Calculated properties

Task: estimate the DFT-r2SCAN result for Cu substituting for Ni (site 2 of 2) in TiNi6Zn in P4/mmm (1 in 24).
Answer: unit cell dimension a 5.039 angstrom, lattice parameter c 3.536 angstrom, ⟨dNN⟩ (dopant site, 12-fold coordination) 2.526 angstrom and relative change in volume per atom 0.274 %